First-principles data

the aqueous cleavage of the Si-O bond of Si(OSi(OH)3)2(OH)-OSi(OH)3 (a cluster model of SiO2) by water (helped by H3PO4), 3 further explicit waters, etchant at 1 mol/L, associative path / PBE0-D3(BJ)/SMD//B3LYP-D4 (remark: this method missed its lab check; in ωB97M-V/SMD it lies below a neighboring minimum, so is no barrier from that side) / Gibbs energy of the second transition state relative to the separated reactants (H transfer, 25 °C) 59.1 kJ/mol